First-principles data

Within r2SCAN, Ir2Al2Si in P-3m1 is found to have a computed band gap of 0.0 eV.
wolframite-type gallium tantalate was studied in r2SCANh, where its energy of formation equals -2.7 eV per atom.
Within r2SCAN+rVV10, triclinic RbC4PO3 in P1, triclinic is found to have a volume of 14 Å³ per atom.
cubic Rb2LiInF6 in Fm-3m, cubic was studied in PBE0, where its energy of formation equals -2.9 eV per atom.
Within HSE06, NaBaSb in P-62m is found to have a computed band gap of 1.4 eV.
Within r2SCAN+U, cubic Eu2CrTaO6 in Fm-3m, cubic is found to have an energy of formation of -3.2 eV per atom.
tetragonal TiTa8Te in P4/nmm, tetragonal (compare: mixture) was studied in LDA against the same mixture, where its energy in LDA above the mixture of its competing phases equals 4 meV per atom.
Within r2SCAN+rVV10, Zr2CSe MAX phase is found to have a density of 6.93 g/cm³, an energy above competing phases of -111 meV/atom, a cohesive energy of 7.02 eV/atom and a states at Fermi level of 0.165 per eV per atom.
Within r2SCAN, brucite-type ferrous hydroxide is found to have a computed band gap of 1.1 eV.
Bi2MnO3F3 in P-1 was studied in r2SCAN+rVV10, where its density equals 7.94 g/cm³, its energy above competing phases equals 70 meV/atom and its cohesive energy equals 4.32 eV/atom.
orthorhombic La2GaGe2 in Amm2, orthorhombic was studied in LDA, where its energy of formation equals -0.8 eV per atom.
trigonal KAlTiO4 in P31c, trigonal was studied in HSE06, where its computed least direct gap equals 5.97 eV, its density equals 2.54 g/cm³ and its energy above competing phases equals -13 meV/atom.